Calculated properties

| Crystal | Symmetry | System | Functional | Remark | Result |
|---|---|---|---|---|---|
| OH-terminated α-cristobalite SiO₂(101) with 4.9 single Si-OH groups per nm² | - | band of the antisymmetric In-O stretch of OH bonded to In (one mode per cell) at the reacting site before the step In-O-H* + HfCl4 → In-O-HfCl3* + HCl (earlier: InMe3 binds at O-H and loses Me as CH4, then H2O replaces the grafted group's Me with OH, releasing CH4 (twice)), supercell cross-section 1.6 nm² | r²SCAN+rVV10 | - | mean length of the stretching bonds 2.010 Å; Cartesian force constant between the bond's two atoms (along the bond) 15.0 eV/Å² |
| amorphous In-Ga-Zn-O (In:Ga:Zn = 1:1:4) | - | Zn atom (bonded to 5 O; to 4 O without the defect; 2.53 Å from the defect) at interstitial H (charge -1; as H on metal; nearest metals Zn at 1.9 Å, In at 1.9 Å, Zn at 2.2 Å, Zn at 2.5 Å and Zn at 3.2 Å) | LAK on r²SCAN geometries | such values missed their lab check; a learned potential made the glass; usually not the lowest form at this charge; includes a lasting rearrangement of the glass | quadrupole coupling C_Q of ⁶⁷Zn -29.7 MHz |
| ligand exchange reaction [Fe(H₂O)₆]³⁺ + C₇H₅O₂⁻ → [Fe(C₇H₅O₂)(H₂O)₅]²⁺ + H₂O in water | - | ligand, in any protonation state: benzoate | PBE0-D3(BJ)/SMD//B3LYP-D4 with 12 explicit outer waters | the same calculation in ωB97M-V/SMD missed its lab check; the method's mean absolute error on like measurements is 3.3 log units | log10 of the binding constant at 25 °C 7.3 |
| bare AlN(10-10) | - | C atom (in C6H18N3Ti; bonded to 3 H and N; C-N 1.46 Å) of the adsorbed product of the step Ti(NMe2)4 → Ti(NMe2)3* + NMe2*, coverage 1.08 per nm² | HSE06 ΔSCF on r²SCAN+rVV10 geometries | not checked against measurements; the product may have lower forms | core-level C 1s binding-energy shift (relative to C bonded to 3 H and N in gaseous Ti(NMe2)4, a mean over 8 such atoms) -0.60 eV |
| monoclinic HfO₂ | P2₁/c, #14 | Y atom occupying a Hf lattice site complexed with a Lu atom occupying a Hf lattice site, charge state 0 | r²SCAN | - | Bader charge of O (one atom 1.3 Å from the defect's centre) -1.39 e; Bader charge of O (one atom 1.9 Å from the defect's centre) -0.73 e; Bader charge of O (one atom 2.5 Å from the defect's centre) -1.33 e; Bader charge of O (one atom 2.8 Å from the defect's centre) -1.36 e; Bader charge of O (one atom 2.9 Å from the defect's centre) -1.36 e; Bader charge of O (one atom 3.0 Å from the defect's centre) -1.37 e |
| surface step SiH₂Cl₂* → SiHCl₂* + H* on the Ni termination of δ-Ni₂Si(100) (cell axes b < a < c) covered beforehand with 2.9 CH₂CHCH₂ per nm² | - | cell cross-section 1.05 nm^2 | harmonic transition-state theory on optB88-vdW//rev-vdW-DF2 | the same calculation in rev-vdW-DF2 missed its lab check on clean surfaces' barriers; the layer rearranges into a higher form than its reference, and a lower one may exist | log10 of the forward rate constant in s⁻¹ (200 °C) 13.0; log10 of the forward rate constant in s⁻¹ (300 °C) 13.1; log10 of the forward rate constant in s⁻¹ (400 °C) 13.1; log10 of the backward rate constant in s⁻¹ (300 °C, per site at unit coverages) 11.7; log10 of the reaction probability per collision from the gas (300 °C, if the layer doesn't block it) 0.0 |
| non-crystalline Ga-Zn oxide of metal composition Ga:Zn = 2:1 | - | Zn atom (bonded to 4 O; 3.73 Å from the defect) at an O vacancy with one H 2.3 Å away (charge -1; as H on metal; the missing O was bonded to 2 Ga and 1 Zn; the metals nearest to the vacant site are Zn at 1.2 Å, Ga at 1.7 Å, Ga at 2.5 Å, Ga at 3.0 Å and Ga at 3.1 Å) | HSE06 on r²SCAN geometries | such values missed their lab check; a learned potential made the glass; metals trap two of the electrons | quadrupole coupling C_Q of ⁶⁷Zn 24.8 MHz |
| Cl-doped rutile GeO₂ (P42/mnm) with 3.12% of the O sites substituted (2.2×10²¹ cm⁻³) | - | without spin-orbit coupling, periodic arrangement of neutral dopant atoms, undoped bulk r2SCAN cell dimensions | LAK on r²SCAN geometries | not checked against measurements | number of free electrons per dopant 1 |
| non-crystalline In-Zn oxide of metal composition In:Zn = 1:1 | - | O atom (of those within 4 Å) whose 1s level changes most at an O vacancy holding two H (charge 0) | HSE06 ΔSCF on r²SCAN geometries | not checked against measurements; a learned potential made the glass; some sites aren't minima in HSE06; some sites include a lasting rearrangement of the glass | core-level O 1s binding-energy shift (relative to its element's mean in the defect-free film, mean over 7 sites) 0.01 eV; core-level O 1s binding-energy shift (relative to its element's mean in the defect-free film, lowest of 7 sites) -0.18 eV; core-level O 1s binding-energy shift (relative to its element's mean in the defect-free film, highest of 7 sites) 0.44 eV; scatter (1σ) of the core-level O 1s binding-energy shift (over 7 sites) 0.21 eV |
| reaction of the AlN model cluster Al(OH)₂(H₂O)-NHAl(OH)₂(H₂O) with HF₂⁻ and NH₄⁺ in water that breaks the Al–N bond | - | 3 extra explicit H2O, [preassociated etchant] = 1 M, via initial coordination of the entering group to the metal | ωB97M-V/SMD//B3LYP-D4 | this method missed its lab check; the metal has fewer neighbors than in many solids, so may react far more easily than its film; the metal may hold too few waters; ωB97M-V's barriers on metals are below measured ones; forms with a further bridge, which can be much lower, were left out | gas-phase electronic part of the Gibbs energy barrier at 25 °C 68.4 kJ/mol; continuum solvation part of the Gibbs energy barrier at 25 °C -20.3 kJ/mol; zero-point part of the Gibbs energy barrier at 25 °C -6.2 kJ/mol; thermal enthalpy part of the Gibbs energy barrier at 25 °C -1.2 kJ/mol; entropic (-TΔS) part of the Gibbs energy barrier at 25 °C 3.0 kJ/mol |
| h-BN | - | N vacancy defect complexed with a Be atom occupying a B lattice site, at the measured lattice, charge 0, atom: B with 2 N at 1.43 to 1.45 Å, 1.4 Å from the defect | PBEsol ΔSCF on r²SCAN geometries | such values missed their lab check, which had only other elements | core-level B 1s binding-energy shift (relative to the perfect crystal) 0.40 eV |
| NiAl | Pm-3m | in shear on (110) along [1-10], other stresses relaxed | r²SCAN | - | strain energy (at 21% shear strain) 54.2 meV/atom; strain energy (at 24.5% shear strain) 71.2 meV/atom; strain energy (at 28% shear strain) 90.2 meV/atom; strain energy (at 31.5% shear strain) 111.9 meV/atom; strain energy (at 35% shear strain) 136.4 meV/atom; strain energy (at 38.5% shear strain) 166.0 meV/atom |
| amorphous In-Ga-Zn oxide (In:Ga:Zn = 2:3:1) | - | O atom (bonded to 2 Ga and 1 Zn; 2.46 Å from the defect) at interstitial H (charge -1; as H on metal; nearest metals Zn at 1.6 Å, Ga at 1.7 Å, Ga at 3.2 Å, Ga at 3.5 Å and Zn at 3.6 Å) | r²SCAN | not checked against measurements; a learned potential made the glass; usually not the lowest form at this charge; without the cell's charged background, about 0.2 eV higher per unit of positive charge; with the core hole its sign may differ | initial-state O 1s binding-energy shift (relative to its element's mean in the defect-free film) -0.75 eV; initial-state O 1s binding-energy shift (relative to the same atom without the defect) -0.46 eV |
| reaction AlH3(N(CH3)3)* → AlH3* + N(CH3)3* on Al-terminated Al3Ta(110) precovered with 17.2 Al per nm² | - | cell cross-section 1.4 nm^2 | RPBE//rev-vdW-DF2 | - | activation barrier from the adsorbed reactant 0.75 eV; energy of the transition state relative to the gas-phase reactant 0.74 eV; energy of the transition state less that on the clean surface, both relative to the gas 1.04 eV |
| W at the Σ7(321)[-111] symmetric tilt GB in fcc Ir | - | substituted for Ir, areal solute concentration 3.62 atoms/nm² | r²SCAN + Landauer transport | this method missed its lab check on pure metals' clean boundaries; the solute hardly binds there; the solute's site lies off the boundary plane; may not be converged | specific resistance added to the clean boundary's 0.201 fΩ m²; specific resistance 0.956 fΩ m²; mean electron reflection probability 65.7 %; Landauer conductance per area 0.6870 ×10¹⁵ S/m² |
| Pd_4 on clean Si(100)-p(2×2) with buckled dimers | - | lowest-lying isomer found, unreacted with the support | GGA-PBEsol | the same calculation in r2SCAN+rVV10 missed its lab check; an atom lies within the surface; may include a change of the surface itself; includes the cost of raising sunken adatoms to the surface; the intact adatom is only metastable; rests on an intact structure that is metastable against reacting with the surface; the flat form isn't level | energy to detach one atom as an isolated adatom 0.47 eV |
| clean β-Ga₂O₃(010) slab | - | N atom (bonded to 2 C and Hf, and to Ga of the surface; N-C 1.49 to 1.50 Å, N-Hf 2.20 Å, N-surface Ga 2.02 Å) of intact adsorbed HfCp(NMe2)3, adsorbate coverage of 0.73 per nm² | r²SCAN ΔSCF on r²SCAN+rVV10 geometries | its lab check passed, but had no case like this; the surface is metastable, as it has a lower form; partly dissociated, with a bond stretched by over 18%; a bond of the surface opens | core-level N 1s binding energy (from the vacuum level of the adsorbate-free surface, calibrated to one measured line) 404.78 eV |
| diamond (C) | - | C interstitial complexed with Al on a lattice site, charge -2, spin 1/2, about Cs symmetry, nucleus: C with 4 C at 1.39 to 1.55 Å, 1.39 Å from the atom with the most spin | HSE | - | isotropic ¹³C hyperfine coupling a -23.3 MHz; axial ¹³C hyperfine coupling b (A∥ = a + 2b) -1.67 MHz; net spin on the atom (in its Voronoi cell) 0.004 electrons; net s spin on the atom (in its PAW sphere) -0.004 electrons; net p spin on the atom (in its PAW sphere) -0.015 electrons |
| protolytic elimination of HCl from HfCl₂I₂ + HI to form HfClI₃ in the gas phase | - | - | ωB97M-V//ωB97X-D3(BJ) | - | Eckart tunneling factor at the highest transition state (100 °C) 1.2; Eckart tunneling factor at the highest transition state (200 °C) 1.1; Eckart tunneling factor at the highest transition state (300 °C) 1.1; Eckart tunneling factor at the highest transition state (400 °C) 1.1 |
| single Al adatom at a close-packed step of W(110) | - | - | transition-state theory on RPBE with r²SCAN+rVV10's prefactor | the same calculation in r2SCAN+rVV10 missed its lab check on barriers | rate per path of hopping on the terrace (25 °C) 3400 s⁻¹; rate per path of hopping on the terrace (100 °C) 240000 s⁻¹; rate per path of hopping on the terrace (250 °C) 3e+07 s⁻¹; rate per path of hopping on the terrace (400 °C) 4.3e+08 s⁻¹ |
| Sn_Si substitutional defect at the coincidence-site-lattice interface of Si-terminated CoSi₂(111) with β-phase Si₃N₄(0001) | - | substituting on the most compressed Si site, one solute atom per 0.49 nm², matched at 4:1 surface cells, rotated by 0°, Si₃N₄ strained by -1.2% and -1.2% | r²SCAN | not checked against measurements; an idealized interface, with no sites tried inside the Si3N4; depends on the coverage, as the cell is narrow | segregation energy from a substitutional site in bulk CoSi2 (negative if bound) 1.23 eV |
| adsorbed CH₃OH splitting into adsorbed CH₃ and OH on Ru(10-15) predosed with 1.8 (Cp) per nm² | - | cell cross-section 1.69 nm^2 | harmonic transition-state theory on rev-vdW-DF2 | this method missed its lab check on clean surfaces' barriers | log10 of the forward rate constant in s⁻¹ (200 °C) -2.1; log10 of the forward rate constant in s⁻¹ (300 °C) 0.4; log10 of the forward rate constant in s⁻¹ (400 °C) 2.2; log10 of the backward rate constant in s⁻¹ (300 °C, per site at unit coverages) -15.1; log10 of the reaction probability per collision from the gas (300 °C, if the layer doesn't block it) -8.9 |
| diffusion of the interstitial O along the coincidence interface of RhAl(110) with O-terminated α-quartz SiO2(0001) | - | matched at 10:6 surface cells, rotated by 0°, SiO2 strained by 0.9% and -1.1% | r²SCAN | this method missed its lab check; an idealized interface; metastable, as the host can rebuild around the defect; some host atoms leave their sites in the lowest form | migration barrier (along [001]) 1.58 eV; migration barrier (along [1-10]) 1.29 eV; migration barrier in the easiest direction minus the bulk's 0.84 eV; migration barrier in the easiest direction minus the bulk's, plus the segregation energy -1.92 eV |
| C_i near the a-HfO₂/a-InGaZn₄O₇ interface | - | 4.5 Å into the amorphous InGaZn4O7 from interface 2, bonded to 3 O at charge +4, bonded to 1 Ga + 2 O at charge +2 | HSE | one site in one model; the glass itself may hold the carrier; not converged with the cell's size; this method missed its lab check; includes rebonding | mass-weighted displacement ΔQ between the charge states (+4/+2) 22.3 amu^½ Å |
| amorphous In-Ga-Zn-O (In:Ga:Zn = 3:2:1) | - | O atom (bonded to 2 In, 1 Ga and 1 Zn; 3.83 Å from the defect) at an O vacancy (charge +2; the missing O was bonded to 1 In, 1 Ga and 2 Zn; nearest metals Ga at 2.3 Å, Zn at 2.3 Å, Zn at 2.5 Å, In at 2.6 Å and Zn at 3.1 Å) | HSE06 on r²SCAN geometries | such values missed their lab check; a learned potential made the glass | quadrupole coupling C_Q of ¹⁷O 2.31 MHz |
| missing As atom near the Al₂O₃/GaAs(001) interface, As-terminated on the GaAs side | - | 6.5 Å into the GaAs from interface 1, the upper As-terminated (001) face of GaAs against Al2O3, at a site bonded to 4 Ga | TASK | one site in one model; the defect moves or rebonds away from this site; not converged with the cell's size; the same calculation in HSE06 missed its lab check | effective correlation energy U (charge -1) 0.06 eV; effective correlation energy U (charge -2) -0.24 eV |
| clean Al(111) | - | reaction Ti(NMe2)3* → Ti(NMe2)2* + NMe2* (further dissociation; following Ti(NMe2)4 → Ti(NMe2)3* + NMe2*; the grafted Ti is bonded to three Al of the surface), periodic surface cell, 1.10 nm² | RPBE//r²SCAN+rVV10 | not checked against measurements; a structure isn't fully relaxed | reaction energy 0.69 eV |
| bare wurtzite ZnO(10-10) | - | ordered monolayer of the sulfonic acid C4H10O3S (R-SO3H → RSO3* + H*, R = butyl, H* on a surface anion), 1-molecule cell, 2.98 molecules/nm² | BEEF-vdW on rev-vdW-DF2 geometries | this kind of calculation missed its lab check; such changes were mostly too negative | change in work function on coating (the step in the vacuum level, with no band bending) 0.37 eV |
| solid Sr(C2H12B2N)2(dme) (C2H12B2N has SMILES [BH3-][N+]([BH3-])(C)C) | - | hypothetical molecular crystal built by substitution into the Ca analogue's structure, P-1, 4 f.u. per primitive cell | rev-vdW-DF2 | - | mean Sr-O bond length 2.554 Å; mean Sr-B bond length 2.915 Å; shortest intermolecular B-H contact 2.67 Å; shortest intermolecular H-H contact 2.13 Å; shortest intermolecular C-B contact 3.43 Å |
| hexagonal La₂O₃ | - | Zr atom occupying a La lattice site complexed with a F atom occupying an O lattice site, most stable geometry for each charge state | r²SCAN | the supercell may bias an open shell's anisotropy; not checked against measurements | lowest principal value of the elastic dipole (positive if it expands the crystal) (charge +1, Fermi level at the valence band top) -5.9 eV; middle principal value of the elastic dipole (positive if it expands the crystal) (charge +1, Fermi level at the valence band top) -1.8 eV; highest principal value of the elastic dipole (positive if it expands the crystal) (charge +1, Fermi level at the valence band top) 0.0 eV |
| C-type Y₂O₃ | - | H interstitial defect complexed with an Al atom occupying an Y lattice site, charge 0, spin 1/2, on the Y site with 6 O at a mean 2.28 Å, about C1 symmetry, nucleus: O with 4 Y at 2.24 to 2.30 Å and 1 H at 2.45 Å, 2.45 Å from the atom with the most spin | HSE | this charge is never the stable one | isotropic ¹⁷O hyperfine coupling a -8.73 MHz; axial ¹⁷O hyperfine coupling b (A∥ = a + 2b) -5.21 MHz; quadrupole coupling eQVzz/h of ¹⁷O 1.01 MHz; field-gradient asymmetry η 0.87; net spin on the atom (in its Voronoi cell) 0.028 electrons; net s spin on the atom (in its PAW sphere) 0.001 electrons |
| RhH(CO)₃ + Cl₂ → RhHCl₂(CO)₃ (gas phase, oxidative addition) | - | - | ωB97M-V//ωB97X-D3(BJ) | spin-contaminated | Eckart tunneling factor at the highest transition state (100 °C) 16; Eckart tunneling factor at the highest transition state (200 °C) 4.3; Eckart tunneling factor at the highest transition state (300 °C) 2.5; Eckart tunneling factor at the highest transition state (400 °C) 1.9 |